Simulation summary

Q: What does PBEsol give for P substituting for O (3-fold site) in Mn5O8 in R-3m (1 in 16)?
A: The density of states N(E) averaged over approximately E_F ± 0.4 eV is 0.384 states/eV per atom, the spin polarisation near the Fermi level is -30.72 %, the net μ_spin per cell is 32.62 μB and the maximum site-projected spin moment is 3.835 μB.

Q: What does PBEsol give for phosphorus incorporated on the nitrogen sublattice (site 2 of 3) in Hf₄Zr₂CN₅ in C2/m (1 of 15 replaced)?
A: The density of states N(E) averaged over approximately E_F ± 0.4 eV is 0.294 states/eV per atom.

Q: What does AM05 give for RbNaPb2As2 in P3m1?
A: The calculated electronic band gap is 0.3 eV.

Task: estimate the PBEsol+D3 result for As substituting for C (next to 3 H) in H6NC2OCl in P21/m (1 in 8).
Answer: net μ_spin per cell 1 μB and maximum site-projected spin moment 0.166 μB